| compound | space group | theory | remark | mixing enthalpy (reference states: Si and C, both in space group Fd-3m) [meV per atom] |
|---|---|---|---|---|
| cubic Si3C5 | P-43m | GFN1-xTB (tight binding) | - | 367.9 |
| Si3C | P-4m2 | PET-OMAD-S (machine-learned potential) | doubtful: the cell and its end members may not have kept one structure | 196.5 |